First-principles data

Task: estimate the r2SCAN+rVV10 result for AgPd (P4/nmm, No. 129) (4 + 4 superlattice).
Answer: electronic density of states near the Fermi level (within about 0.4 eV) 0.839 states/eV per atom